Simulation summary

(100)-oriented Ca2In surface (Pnma, No. 62) | GGA-PBEsol (remark: perhaps lowered by a distortion) | surface energy: 0.72 J/m²
(112)-oriented Bi8LaLu7O32 surface (I4, No. 79) | r²SCAN (remark: may be polar) | surface energy: 1.10 J/m²
Zr5Al3N (P63/mcm), (11-22) surface | GGA-PBEsol | work function: 3.67 eV
Mg3HgS4 (P-43m) | PBE0 | theoretical least direct gap: 3.67 eV | density: 3.56 g/cm³ | energy above competing phases: 18 meV/atom
RbYO2 (R-3m) | RPA on RPBE's orbitals, for r²SCAN+rVV10's lowest face | surface energy by the RPA: 0.68 J/m²
(112)-oriented BaPtSn3 surface (I4mm, No. 107) | r²SCAN (remark: on the Pt side of (112), O next to Ba, H to Pt) | energy of H2O's fragments side by side in r2SCAN: 0.24 eV
LiPb3 (I4/mmm) | RPBE (remark: +1.14 eV on another face) | adsorption energy of H less that of OH by RPBE: 0.80 eV
Br4CaCs2 (I4/mmm, No. 139), neutral calcium vacancy defect (Vac_{Ca}) | r²SCAN+rVV10 | change of the net moment by a vacancy: 0.00 μB
Al2PSb (I-42d, No. 122) | HSE06 with spin-orbit coupling | band gap with spin-orbit coupling in HSE06: 1.70 eV | split-off energy of the valence edge in HSE06: 0.414 eV | spin splitting at the valence edge in HSE06: 0.000 meV | linear coefficient of the valence edge's spin splitting in HSE06: 0.12 eV Å | share of Rashba's pattern in the valence edge's spins in HSE06: 0.00 % | share of the valence edge's spins on one axis in HSE06: 50 %
Cu2KS4V (Ama2, No. 40) | r²SCAN | formation energy: -0.97 eV per atom
BaLa4O8Sr (Pmc21, No. 26) | HSE | theoretical least direct gap: 4.74 eV | theoretical band gap with spin-orbit coupling: 4.61 eV | density: 6.21 g/cm³ | energy above competing phases: 34 meV/atom
(110)-oriented B2CoNb surface (Pnma, No. 62) | r²SCAN | work function: 4.32 eV